We ran r²SCAN+rVV10 on monoclinic Cs₄CuAuAs₂ (cesium copper gold arsenide) [C2/m, #12] and found that its nearest neighbours (Cu–As) is 2.32 Å, its nearest neighbours (Au–As) is 2.50 Å and its nearest neighbours (Cs–Au) is 3.62 Å.
We ran DFT (r2SCAN) on tetragonal U-Fe-Ni compound UFe₂Ni [P4/mmm, #123] and found that its nearest neighbours (Fe–Ni) is 2.67 Å and its nearest neighbours (U–Fe) is 2.67 Å.
We ran r²SCAN+rVV10 on monoclinic SrThI₆ (strontium thorium iodide) [C2/c, #15] and found that its nearest neighbours (Th–I) is 3.07 Å and its nearest neighbours (Sr–I) is 3.25 Å.
When monoclinic Y₂Zr₄Ga₃N₃ (yttrium zirconium gallium nitride) [C2/c, #15] is calculated with DFT (r2SCAN), the nearest neighbours (Zr–N) is 2.24 Å, the nearest neighbours (Y–N) is 2.44 Å and the nearest neighbours (Zr–Ga) is 2.89 Å.
When K3Sr2PuO6 [C2/m] is calculated with DFT (r2SCAN), the nearest neighbours (Pu–O) is 2.17 Å, the nearest neighbours (Sr–O) is 2.53 Å and the nearest neighbours (K–O) is 2.72 Å.
We ran DFT (r2SCAN) on tetragonal Ca-Mg-Ga compound Ca₃MgGa₂ [P4/mmm, #123] and found that its nearest neighbours (Ca–Ga) is 3.12 Å and its nearest neighbours (Ca–Mg) is 3.46 Å.
When tetragonal Nb-Ni-Ir-Ga compound NbNiIrGa [I4̄m2, #119] is calculated with DFT (r2SCAN), the nearest neighbours (Nb–Ir) is 2.68 Å, the nearest neighbours (Nb–Ni) is 2.68 Å and the nearest neighbours (Ni–Ga) is 2.68 Å.
When tetragonal Sr-Ir compound Sr₄Ir [I4₁/amd, #141] is calculated with DFT (r2SCAN), the nearest neighbours (Sr–Ir) is 2.95 Å.